[PBE+D3(BJ)] HfPtS4 (P2/m), +1.6% uniaxial strain along [001]: mean electron mass = 0.42 electron masses
[DFT-LDA] GaAlN2 (R3m, rhombohedral): lowest optical phonon at the zone centre (negative if imaginary) = 180.4 cm⁻¹